Simulation summary

With r2SCAN+rVV10, we obtain for In2Bi in I4/mmm a resistivity times mean free path along worst axis of 9.40 ×10⁻¹⁶ Ω m². With r2SCAN meta-GGA, we obtain for Ga9Mn2Y3 in Immm an electrons per atom (filled shells, Ga 4p) of 2.3 and a band centre from the Fermi level (filled shells, Ga 4p) of -3.62 eV. Calculations on SrLaPt2In4 in Amm2 with r2SCAN meta-GGA yield an interband ε2 (3 eV) of 11 and an interband ε2 (5 eV) of 6.0. With r2SCAN meta-GGA, we obtain for AgMnSc2 in P4/mmm an elastic constant (C11) of 102 GPa, an elastic constant (C12) of 59.4 GPa, an elastic constant (C13) of 60.3 GPa, an elastic constant (C33) of 101 GPa, an elastic constant (C44) of 43.5 GPa and an elastic constant (C66) of 48.7 GPa. Calculations on InAu4AgMg2 in R-3m with r2SCAN meta-GGA yield a states at the Fermi level of 0.25 per eV per atom. With r2SCAN+rVV10, we obtain for MgCu2I4 in P-42m a mean Bader basin volume (Cu) of 16.8 Å³, a mean Bader basin volume (Mg) of 7.2 Å³ and a mean Bader basin volume (I) of 45.3 Å³. With r2SCAN meta-GGA, we obtain for AuCuPd2Mg4 in R-3m a states at the Fermi level of 0.34 per eV per atom. Calculations on LuRa2SbO6 in Fm-3m with r2SCAN meta-GGA yield a mean electron mass of 0.34 m_e. With r2SCAN meta-GGA, we obtain for Sn3Ag2Ca3 in Cmcm a states at the Fermi level of 0.38 per eV per atom. Calculations on Fe2Na3SbO6 in C2/m with HSE06 hybrid DFT yield a sizes of the largest moments within atomic spheres (Fe) of 3.50 μB. With r2SCAN meta-GGA, we obtain for ZnAgPd6 in P4/mmm a nearest neighbours (Pd–Pd) of 2.71 Å, a nearest neighbours (Pd–Zn) of 2.71 Å and a nearest neighbours (Pd–Ag) of 2.79 Å. With r2SCAN meta-GGA, we obtain for AuFeSb4 in P21/c a computed band gap with spin-orbit coupling of 0.00 eV.